First-principles data

DFT (r2SCAN) predicts that V6GaSn (Pm-3) has a magnetic moment per atom of 0.00 μB per atom.
DFT (r2SCAN) predicts that Li2Ga7 (Cm) has a density of 4.90 g/cm3, a formation energy with respect to competing phases of -28 meV per atom and an energy of cohesion of 2.79 eV per atom.
DFT (r2SCAN) gives BaAg2In2 (Pnma) an incompressibility of 48 GPa.
DFT (r2SCAN) gives Rb2Ir3O8 (C2/m) a calculated direct gap E_g^dir of 0.33 eV.
DFT (r2SCAN) gives ZrMn4Al8 (I4/mmm) a v_F (rms) of 3.61 10⁵ m/s, a Drude plasma frequency for E ∥ a of 3.48 eV, an ω_p,b of 3.48 eV and a plasma frequency ω_p along c of 3.00 eV.
DFT (r2SCAN) predicts that Dy4Ni3Ge (Pmm2) has a heat of formation of -0.56 eV per atom.
r²SCAN+rVV10, for its lowest face gives dibarium nitride (Ba2N) (R-3m) a surface formation energy per unit area of 0.38 J m-2 and a WF of 2.44 eV.
hybrid DFT (HSE06) gives Ca6N3HI2 (P-3m1) a magnetic moment per atom of 0.00 μB per atom.
DFT (r2SCAN) gives CaRh4Bi12 (Im-3) an average vacancy-set energy of 1.44 eV.
DFT (r2SCAN) predicts that HfVAs (Pnma) has a density of 10.47 g/cm3, a formation energy with respect to competing phases of -86 meV per atom, an energy of cohesion of 5.54 eV per atom and a total density of states (TDOS) at E_F of 0.39 per eV per atom.
r²SCAN+rVV10 gives Ti8ON7 (Fm-3m) a density of 5.44 g/cm3, a formation energy with respect to competing phases of 2 meV per atom, an energy of cohesion of 6.86 eV per atom and a total density of states (TDOS) at E_F of 0.39 per eV per atom.
the study of doping limits (r²SCAN, against HSE06's band edges) gives KInTe2 (I4/mcm) an n-type doping limit below the conduction band minimum of -0.14 eV.